Calculated properties

Cl₂ adsorption complex on clean Ru(0001), coverage 0.99 per nm², reacted: split into 2 × Cl (on Ru), 1 Cl-Cl bond opened by vdW-DF2 → shortest Cl_ads–Ru_surf bond distance 2.59 Å